r2SCAN+rVV10 gives an inhibitor layer of p-toluidine (bound by toluidine → C7H8N* + ½ H2) on bare copper(111) (in-plane cell area 1.48 nm²) (remark: this method missed its lab check on layers' densities and losses) a number of molecules per unit area at saturation (until sites run out or further molecules gain over 0.5 eV less than the first) of 4.0 molecules per nm². r²SCAN gives an O atom (neighbours Zn at 1.98 Å (which has 4 O), In at 2.19 Å (6 O), In at 2.23 Å (5 O), In at 2.24 Å (6 O); 2.63 Å from the defect) at an O vacancy holding one H (charge +1; as H on metal; the missing O was bonded to 2 In and 2 Zn; nearest metals Zn at 1.9 Å, In at 2.0 Å, In at 2.4 Å, Zn at 2.5 Å and Zn at 3.8 Å) in amorphous form of InGaZnO4 (remark: such values missed their lab check; a learned potential made the glass) a ¹⁷O quadrupolar coupling constant C_Q of -1.59 MHz and a quadrupolar asymmetry parameter η_Q of 0.66. r²SCAN predicts that an extra Sn atom in amorphous SiOₓ with x = 1.5 (charge 0, mean over cells' lowest sites) (remark: this method missed its lab check; the glass is a bond-switching model) has a nearest-neighbour distance from Sn of 2.33 Å. transition-state theory on rev-vdW-DF2//r2SCAN+rVV10 gives the reaction [C6H5N]H* + MoO2Cl2 → [C6H5N]MoO2Cl* + HCl at a full inhibitor layer of aniline (bound by aniline → C6H6N* + ½ H2; 2.6 per nm²) on bare molybdenum(110) (in-plane cell area 1.54 nm², pressure of the gas 10 Pa) (remark: not checked against measurements; the adsorbed precursor is ionized, so this holds only at about one per cell; with estimated vibrations) an Arrhenius activation energy of the reaction from the adsorbed state at 400 °C of 1.57 eV and a base-10 logarithm of the unimolecular rate constant from the adsorbed state in s⁻¹ at 400 °C of -0.3. r²SCAN gives the complex formed by a vacant oxygen site and a magnesium dopant on a gallium site in monoclinic Ga2O3 (lowest-energy configuration for each charge state) (remark: not checked against measurements) a min eig(P_ij), elastic dipole tensor, q = -1, E_F − E_VBM = 0 (positive for expansion) of -6.9 eV, a middle principal elastic dipole moment at charge -1, Fermi level at VBM (sign convention: positive expands the crystal) of 1.2 eV and a highest elastic dipole principal value for the defect with charge -1, Fermi level at the top of the valence band (expansion positive) of 2.9 eV. rev-vdW-DF2 gives one Ge atom filling a single Mo vacancy 1.5 Å beneath the Si-terminated (110) facet of Mo3Si (Ge moves off-site on relaxation) (remark: this method missed its lab check on pure metals) a Ge_Mo defect formation energy with chemical potentials from solid Ge and solid Mo of 0.65 eV and an impurity segregation energy, E(this site) − E(same site type 4.1 Å deep) of -1.03 eV. CCSD(T)//PBE0-D3(BJ) gives the gas-phase reaction RuF5 → RuF4 + F (remark: not checked against measurements) an enthalpy change for the reaction at 298 K of 232.3 kJ mol⁻¹. RPBE//r2SCAN+rVV10 predicts that the reaction AlMe3 → AlMe2* + Me* (dissociative adsorption) on bare Rh(111) (0.99 nm² cell) (remark: not checked against measurements; its electronic state is in doubt; r2SCAN+rVV10's magnetism here may be an artefact) has an adsorption energy before reaction (negative if bound) of -0.82 eV and a reaction energy relative to the separated reactants of -0.77 eV.